First-principles data

formula; symmetry; theory; result
orthorhombic antiperovskite Ba3SiO; -; r²SCAN+rVV10 shifted to the HSE06 gap; "refractive index at long wavelengths 3.69; electronic permittivity 13.6; refractive index at 589 nm 3.14; birefringence at long wavelengths 0.013; birefringence at 589 nm 0.075; onset of direct absorption at 1 per μm 0.66 eV"
FePa(PO4)2; P-1, #2; r²SCAN+U shifted to the HSE06 gap; "refractive index at long wavelengths 1.75; electronic permittivity 3.07; refractive index at 589 nm 1.77; birefringence at long wavelengths 0.047; birefringence at 589 nm 0.057; Abbe number 41"
Na3PaGe2S6; C2/m; r²SCAN shifted to the HSE06 gap; "refractive index at long wavelengths 2.61; electronic permittivity 6.83; refractive index at 589 nm 2.83; birefringence at long wavelengths 0.351; birefringence at 589 nm 0.479; onset of direct absorption at 1 per μm 2.65 eV"
NaHgAsO4; Cmcm, #63; r²SCAN shifted to the HSE06 gap; "refractive index at long wavelengths 1.87; electronic permittivity 3.49; refractive index at 589 nm 1.91; birefringence at long wavelengths 0.162; birefringence at 589 nm 0.184; Abbe number 26"
Bi2ZnS4; C2/m, #12; r²SCAN shifted to the HSE06 gap; "refractive index at long wavelengths 3.17; electronic permittivity 10.0; refractive index at 589 nm 3.66; birefringence at long wavelengths 0.299; birefringence at 589 nm 0.407; onset of direct absorption at 1 per μm 2.29 eV"
Cs4Au2O; C2/m, #12; r²SCAN shifted to the HSE06 gap; "refractive index at long wavelengths 2.09; electronic permittivity 4.37; refractive index at 589 nm 2.28; birefringence at long wavelengths 0.065; birefringence at 589 nm 0.125; onset of direct absorption at 1 per μm 2.36 eV"
C9H10CuN6O; P-1, #2; r²SCAN+rVV10 shifted to the HSE06 gap; "refractive index at long wavelengths 1.90; electronic permittivity 3.60; refractive index at 589 nm 1.99; birefringence at long wavelengths 0.637; birefringence at 589 nm 0.764; Abbe number 11"
CsRb2LiO2; Pnnm, #58; r²SCAN+rVV10 shifted to the HSE06 gap; "refractive index at long wavelengths 1.78; electronic permittivity 3.16; refractive index at 589 nm 1.84; birefringence at long wavelengths 0.064; birefringence at 589 nm 0.081; Abbe number 17"
TlPaWO6; Imma; r²SCAN shifted to the HSE06 gap; "refractive index at long wavelengths 2.14; electronic permittivity 4.57; refractive index at 589 nm 2.22; birefringence at long wavelengths 0.018; birefringence at 589 nm 0.019; Abbe number 18"
PdSeS; P212121, #19; r²SCAN+rVV10 shifted to the HSE06 gap; "refractive index at long wavelengths 3.42; electronic permittivity 11.7; refractive index at 589 nm 4.53; birefringence at long wavelengths 0.903; birefringence at 589 nm 1.621; onset of direct absorption at 1 per μm 1.65 eV"
BiPSe4; C2/c, #15; r²SCAN+rVV10 shifted to the HSE06 gap; "refractive index at long wavelengths 2.96; electronic permittivity 8.75; refractive index at 589 nm 3.45; birefringence at long wavelengths 0.587; birefringence at 589 nm 0.777; onset of direct absorption at 1 per μm 1.57 eV"
KBa2USe5; Immm, #71; r²SCAN+rVV10 shifted to the HSE06 gap; "refractive index at long wavelengths 2.38; electronic permittivity 5.67; refractive index at 589 nm 2.87; birefringence at long wavelengths 0.112; birefringence at 589 nm 0.011; onset of direct absorption at 1 per μm 1.71 eV"